Computed values

Formula, System, Method, Remark, Result
amorphous In-Ga-Zn-O (In:Ga:Zn = 1:3:6), "Ga atom (neighbours O at 1.83, 1.85 and 1.85 Å; H at 1.58 Å; nearest metal Zn at 2.95 Å; 1.58 Å from the defect) at interstitial H (charge -1; as H on metal; nearest metals Ga at 1.6 Å, Ga at 2.0 Å, Ga at 2.9 Å, In at 3.0 Å and Zn at 3.3 Å)", HSE06 ΔSCF on r2SCAN geometries, "not checked against measurements; a learned potential made the glass; usually not the lowest form at this charge; without the cell's charged background, about 0.2 eV higher per unit of positive charge", gallium 2p core-level binding energy minus its mean value in the film without defects -0.43 eV
amorphous-phase Ga2O3, "Ga atom (neighbours O at 1.82, 1.85, 1.88 and 1.97 Å; nearest metal Ga at 2.82 Å; 2.32 Å from the defect) at an O vacancy (charge +2; the missing O was bonded to 4 Ga; nearest metals Ga at 2.1 Å, Ga at 2.1 Å, Ga at 2.3 Å, Ga at 2.4 Å and Ga at 3.1 Å)", HSE06 ΔSCF on r2SCAN geometries, "not checked against measurements; a learned potential made the glass; without the cell's charged background, about 0.2 eV higher per unit of positive charge", gallium 2p core-level binding energy minus its mean value in the film without defects 0.78 eV
a-In-Ga-O (cation ratio In:Ga = 1:5), "Ga atom (neighbours O at 1.86, 1.90, 1.90, 1.91 and 2.05 Å; nearest metal Ga at 2.67 Å; 2.1 Å from the defect) at an O vacancy (charge +2; the missing O was bonded to 3 Ga; nearest metals Ga at 2.1 Å, Ga at 2.5 Å, Ga at 2.8 Å, Ga at 3.1 Å and Ga at 3.2 Å)", HSE06 ΔSCF on r2SCAN geometries, "not checked against measurements; a learned potential made the glass; without the cell's charged background, about 0.2 eV higher per unit of positive charge", gallium 2p core-level binding energy minus its mean value in the film without defects 0.00 eV
amorphous In-Ga-Zn-O (In:Ga:Zn = 2:1:2), "Ga atom (neighbours O at 1.90, 1.91, 1.93, 1.94 and 2.04 Å; nearest metal Zn at 3.06 Å), undefected host, quenched structure no. 7", r2SCAN ΔSCF, not checked against measurements; a learned potential made the glass, gallium 2p core-level binding energy minus its mean value in the film without defects -0.39 eV
amorphous SiO2 on amorphous InGaZnO4, Ga atom (bonded to 4 O at 1.80 to 1.92 Å; 4.8 Å from the defect's centre; 3.7 Å into the amorphous InGaZnO4 from the interface) at an O vacancy with added N (charge +5; 0.5 Å into the amorphous InGaZnO4 from the interface) in a stack, PBEsol ΔSCF on HSE06 geometries, atoms' shifts narrowly missed their lab check; one small model of the interface; includes a wider rearrangement of the stack; an unsure alignment; atoms move off their sites; the passivant doesn't stay bonded at the defect, Ga 2p BE shift vs. the same atom without the defect 0.54 eV; initial-state component of the Ga 2p CLS vs. the same atom in the defect-free cell 0.58 eV; final-state contribution to the Ga 2p core-level shift relative to the same atom without the defect -0.04 eV
a-Ga-Zn-O (cation ratio Ga:Zn = 1:1), "Ga atom (with a share of the trapped electrons; neighbours O at 1.85, 1.97 and 2.00 Å; nearest metal Zn at 2.40 Å; 1.68 Å from the defect) at an O vacancy (charge 0; the missing O was bonded to 2 Ga and 1 Zn; nearest metals Zn at 1.4 Å, Ga at 1.7 Å, Ga at 3.0 Å, Ga at 3.1 Å and Ga at 3.4 Å)", HSE06 ΔSCF on r2SCAN geometries, not checked against measurements; a learned potential made the glass, gallium 2p core-level binding energy minus its mean value in the film without defects -0.84 eV
gallium(III) nitride, "Va_N-Cd_Ga, charge 0, atom: Ga with 3 N at 1.93 to 1.94 Å, 2.0 Å from the defect", PBEsol ΔSCF on r2SCAN geometries, "such values missed their lab check, which had only other elements", ΔE_B(Ga 2p) relative to the perfect crystal 0.29 eV
amorphous In-Ga-Zn oxide (In:Ga:Zn = 1:4:1), "Ga atom (with a share of the trapped electrons; neighbours O at 1.92, 1.96 and 1.98 Å; nearest metal In at 2.78 Å; 1.61 Å from the defect) at an O vacancy (charge 0; the missing O was bonded to 3 In and 1 Ga; nearest metals Ga at 1.6 Å, In at 1.8 Å, In at 2.6 Å, In at 2.7 Å and Ga at 3.2 Å)", LAK ΔSCF on r2SCAN geometries, not checked against measurements; a learned potential made the glass, gallium 2p core-level binding energy minus its mean value in the film without defects -0.13 eV